Calculated properties

compound, symmetry, case, method, remark, result
"hydroxylated monoclinic HfO2(001), with 7.6 bridging OH per nm²", -, "reaction O-H* + O-AlMe2* → (O)2AlMe* + CH4 (later ligand exchange; following O-H* + AlMe3 → O-AlMe2* + CH4; the grafted Al is bonded to two O and one OH of the surface), computational cell spanning 1.06 nm^2", transition-state theory on RPBE//r2SCAN+rVV10, r2SCAN+rVV10 missed its lab check on barriers, log₁₀[k(100 °C)/s⁻¹] for the barrier-crossing step 6.4; log₁₀[k(200 °C)/s⁻¹] for the barrier-crossing step 7.7; log₁₀[k(300 °C)/s⁻¹] for the barrier-crossing step 8.6; log₁₀[k(400 °C)/s⁻¹] for the barrier-crossing step 9.2
oxygen-vacancy–hydrogen complex near the interface of an amorphous HfO2 film on amorphous Al2O3, -, 1.9 Å into the a-HfO2 from interface 1, hybrid DFT (HSE06), one site in one model; this method missed its lab check, "Et − Ev (+1/-1), a-HfO2 4.30 eV"
dissociation of adsorbed MoOCl3 into adsorbed MoCl3 and O on Cl-precovered Mo(110) (8.0 Cl atoms per nm²), -, periodic surface cell of 1.12 square nanometres, optB88-vdW//rev-vdW-DF2, "the same calculation in rev-vdW-DF2 missed its lab check on clean surfaces' barriers; the layer rearranges into a higher form than its reference, and a lower one may exist", "reaction barrier measured from the adsorbed reactant 0.87 eV; transition-state energy relative to the gas-phase reactant -0.07 eV; change in apparent activation energy relative to the clean surface, both measured from the gas phase 4.68 eV"
Au, Fm-3m, "Rh migration by the vacancy mechanism, on Au's site, paired with a vacancy of Au", optB86b-vdW on r2SCAN geometries, the same calculation in r2SCAN missed its lab check on differences between solutes, activation energy of diffusion with equilibrium vacancies 2.01 eV; diffusion activation energy at constant vacancy concentration 1.39 eV
cleavage of the Si–O bond by H3PO4 in water for the SiF3-OSiH3 cluster model of SiO2, -, "4 extra explicit H2O, [etchant] = 1 M, associative pathway", r2SCAN-D4/SMD//B3LYP-D4, this method missed its lab check, "ΔG of the reactant complex vs. separated reactants (25 °C) 16.6 kJ/mol; Gibbs free energy of the first transition state (Si-O bond formation) relative to the separated reactants at 25 °C 18.2 kJ/mol; Gibbs energy change from the separated reactants to the first intermediate (adduct) at 25 °C -5.0 kJ/mol; G(TS2) − ΣG(isolated reactants) for the Si–O bond-forming step at 25 °C 28.8 kJ/mol; ΔG of the second intermediate vs. separated reactants (adduct, 25 °C) 3.3 kJ/mol; Gibbs free energy of the third intermediate (adduct) relative to the separated reactants at 25 °C 14.1 kJ/mol"
"hydroxylated rutile SnO2(110), with 4.7 terminal OH and 4.7 bridging OH per nm²", -, "F atom (in F5W; bonded to W) of the adsorbed product of the step O-H* + WF6 → O-WF5* + HF, coverage 0.78 per nm²", HSE06 ΔSCF on r2SCAN+rVV10 geometries, "not checked against measurements; the product may have lower forms; less sure, as electrons probably drifted into a level that the hole pulls down", F 1s BE shift (reference: F attached to W in WF6 vapor) -3.12 eV
shorted capacitor of tetragonal (P42/nmc) HfO2 (100) between O-ended RuO2(100) electrodes, -, "8 cation planes thick, clamped to the polar phase's lattice, pseudocubic indices, fourfold axis in the plane along the polar phase's long axis, rutile RuO2 strained to fit the film, abrupt single-domain model, planes counted from an interface, mean of both sides", r2SCAN+rVV10, not checked against measurements; the film's middle turned polar; an electrode reconstructed, DOS(EF) of cation plane 1 0.052 per eV per cation; DOS(EF) of cation plane 2 0.00265 per eV per cation; DOS(EF) of cation plane 3 0.000265 per eV per cation; DOS(EF) of cation plane 4 1.75e-05 per eV per cation
pristine RuAl(110), -, "ordered monolayer of the thiol C8H18S (R-SH → RS* + ½ H2, R = octyl), 5.32 molecules/nm², 2 per cell", rev-vdW-DF2, this kind of calculation missed its lab check; r2SCAN+rVV10's magnetism here may be an artefact; such changes were mostly too negative, coating-induced work function change -1.42 eV
cubic scandium oxide, "Ia-3, No. 206", "diffusion of Sc-site In via Sc vacancies, path: the lowest for long-range travel, charge -3", DFT (PBEsol), a rival form or path lies close; not checked against measurements, "migration volume (positive if pressure raises the barrier) -0.2 Å3; strain derivative of the migration barrier for biaxial strain in the (001) plane (tensile positive), minimum over orientations -64 meV/%; strain derivative of the migration barrier for biaxial strain in the (001) plane (tensile positive), maximum over orientations 75 meV/%; (∂Em/∂ε)_min over orientations, uniaxial stress along [110], tension positive -55 meV/%; max. dE_m/dε over orientations (uniaxial stress ∥ [110], tensile ε > 0) 93 meV/%"
elementary step HCOOH* + O* ⟶ HCOO* + OH* on O-precovered Ru(10-15) at 8.9 O per nm², -, periodic surface cell of 1.35 square nanometres, RPBE//rev-vdW-DF2, "the layer rearranges into a higher form than its reference, and a lower one may exist; the search may have missed a lower arrangement of the layer; a lower minimum lies just before the saddle", ΔE‡ from the separately adsorbed reactants 0.03 eV
rock-salt tantalum carbide, "Fm-3m, No. 225", "diffusion of Ta-site Ni via Ta vacancies, path: the lowest for long-range travel", DFT (PBEsol), a rival form or path lies close; not checked against measurements, energy barrier to migration with the cell volume changed hydrostatically by -1.5% 4.169 eV; energy barrier to migration with the cell volume changed hydrostatically by +1.5% 3.729 eV
the reaction O2* → 2 O* on Ir(211) precovered with 1.6 (MeCp) per nm², -, 1.82 nm² cell, r2SCAN+rVV10//rev-vdW-DF2, not checked against measurements; an adsorbed state may be short-lived, reaction energy for separately adsorbed reactants and products -2.82 eV
Co diffusion along the coincidence interface of Cu(001) with TiN(001), -, "13:9 surface unit cells, twist angle 33.7°, in-plane strain in TiN of 1.5% and 1.5%", RPBE, the same calculation in r2SCAN missed its lab check; an idealized interface; may depend on the cell's width, "relative energy of the Co interstitial or interstitialcy, referenced to the most stable Co state there 0.24 eV"
amorphous indium zinc oxide with an atomic In:Zn ratio of 1:5, -, "O atom (bonded to 1 In and 3 Zn; 3.66 Å from the defect) at an O vacancy with one H 3.5 Å away (charge -1; as H on metal; the missing O was bonded to 1 In and 3 Zn; the metals nearest to the vacant site are In at 1.6 Å, Zn at 1.9 Å, Zn at 2.6 Å, Zn at 2.6 Å and Zn at 3.0 Å)", LAK on r2SCAN geometries, "such values missed their lab check; a learned potential made the glass; metals trap two of the electrons, and in HSE06 such forms are almost never as stable as charge +1; includes a lasting rearrangement of the glass", ¹⁷O quadrupole coupling C_Q (eQV_zz/h) 3.06 MHz
"freestanding (100)-oriented film of rocksalt GaN (Fm-3m, 8 cation layers thick)", -, "2×2 surface unit cell, area 36 Å², HF adsorbed on both sides, 2 on each", r2SCAN+rVV10, "not checked against measurements; the film left that phase as it relaxed, and what it became depends on the search", average cation–F bond length for surface F coordinated to 1 cation 1.78 angstrom; average Bader charge q(F) at surface sites with 1 nearest-neighbour cation -0.74 e; ⟨M–N⟩ bond length of 4-coordinated surface N atoms 1.96 angstrom; ⟨q_Bader⟩ of surface N_4c -1.61 e; average metal–NH bond length of surface μ_3-NH 1.98 angstrom; ⟨q_Bader⟩ of μ_3-NH at the surface -1.03 e
pristine RuO2(110), -, "ordered monolayer of the amine C6H7N (R-NH2 → RNH2*, R = phenyl), 2.55 molecules/nm², 1 per cell", rev-vdW-DF2, "not checked against measurements; r2SCAN+rVV10's magnetism here may be an artefact; without spin, though the layer may be magnetic", "grafting energy per molecule from the vapour onto the ungrafted surface (favourable when negative) -2.30 eV; areal reaction energy ΔE/A (uncoated surface and gas as reference, ΔE < 0 favorable) -5.9 eV/nm²"
amorphous In-Ga oxide (In:Ga = 1:1), -, "O atom (bonded to 1 In and 2 Ga; 2.57 Å from the defect) at interstitial H (charge -1; as a hydroxyl; nearest metals Ga at 2.3 Å, Ga at 2.5 Å, In at 2.5 Å, In at 3.2 Å and In at 3.2 Å)", LAK on r2SCAN geometries, "such values missed their lab check; a learned potential made the glass; metals trap two of the electrons, and in HSE06 such forms are almost never as stable as charge +1; includes a lasting rearrangement of the glass", ¹⁷O quadrupole coupling C_Q (eQV_zz/h) 4.54 MHz
gas-phase reaction MoCl5 + Si(OH)(NH2)3 → Mo(OSi(NH2)3)Cl4 + HCl, -, second reactant: a molecular model of a silanol on nitride; surface modeled: silicon nitride, ωB97X-D3(BJ), "the new group bends back onto the metal, which a surface may not allow", length of the newly formed Mo–O bond in the first product 1.83 angstrom; MBO(Mo–O) for the new bond in the first product 1.10; Hirshfeld partial charge on the Mo atom of the first product 0.71 e
ZnTe (space group F-43m) doped with 2.8×10²⁰ cm⁻³ In occupying 1.56% of the Zn sublattice, -, "without spin-orbit coupling, r2SCAN+rVV10 cell size and shape kept as before doping, periodically spaced neutral dopants", TASK on r2SCAN geometries, not checked against measurements; the conduction band edge is ill-defined, shift upon doping of the lowest component of the split minority-spin CBM -0.237 eV; spectral weight of the lowest level of the split conduction band edge (minority spin) 20 %; doping-induced conduction-band-edge shift ΔEc for the second-lowest split component (minority spin) 0.026 eV; share of the conduction-band-edge spectral weight in its second-lowest split component (minority spin) 77 %
the reaction SiH3CH3* → CH3* + SiH3* on Si-terminated CoSi2(111) precovered with 5.4 CH3 per nm², -, 1.12 nm² cell, r2SCAN+rVV10//rev-vdW-DF2, the same calculation in rev-vdW-DF2 missed its lab check on clean surfaces' barriers; the surface itself rearranges; it binds differently on the clean surface, "change in apparent activation energy relative to the clean surface, both measured from the gas phase 0.25 eV"
amorphous Ga2O3, -, "Ga atom (neighbours O at 1.85, 1.87, 1.90 and 1.95 Å; nearest metal Ga at 2.85 Å; 2.15 Å from the defect) at an O vacancy (charge +2; the missing O was bonded to 3 Ga; nearest metals Ga at 2.1 Å, Ga at 2.1 Å, Ga at 2.2 Å, Ga at 3.1 Å and Ga at 3.1 Å)", HSE06 on r2SCAN geometries, such values missed their lab check; a learned potential made the glass, ⁷¹Ga C_Q 25.5 MHz; η (EFG) 0.26
"slab model of the antipolar orthorhombic Pbca HfO2 (001) surface (free-standing, 6 cation layers)", -, "hkl with respect to a = 10.0 Å, b = 5.2 Å, c = 5.0 Å, bare surfaces, 1 Si on Hf sites per 52 Å² supercell, dopants in the first cation layer", LDA on r2SCAN+rVV10 geometries, the same calculation in r2SCAN+rVV10 missed its lab check, E_seg(Si) relative to a mid-film site (negative means segregation is preferred) -2.669 eV per Si
homogeneous gas-phase protolytic reaction between ZrCl4 and PH3 producing Zr(PH2)Cl3 and HCl, -, -, r2SCAN-D4//ωB97X-D3(BJ), the same calculation in ωB97M-V missed its lab check on transition metals' reaction enthalpies, reaction enthalpy ΔHr (298 K) 141.8 kJ/mol
4H-silicon carbide, -, "interstitial Ir, 4H polytype, charge 0, spin 1/2, about C1 symmetry, nucleus: C with 4 Si at 1.82 to 2.06 Å and 1 Ir at 2.15 Å, 3.36 Å from the atom with the most spin", hybrid DFT (HSE06), -, A_iso(¹³C) 1.24 MHz; ¹³C anisotropic hyperfine parameter b (A∥ = a + 2b) 6.35 MHz; net spin within the atom's Voronoi cell 0.062 electrons; s-projected spin magnetization within the atom's PAW sphere 0.001 electrons; local p-channel spin population (PAW-sphere projection) 0.030 electrons